Computed values

[r2SCAN+rVV10] La4SiAs2Se [P2/m]: G-modulus = 40.4 GPa, elastic modulus (E) = 101 GPa, Poisson ratio = 0.25, volumetric mass density = 5.74 g/cm³, inverse volume compressibility = 68.2 GPa, universal elastic anisotropy index = 1.0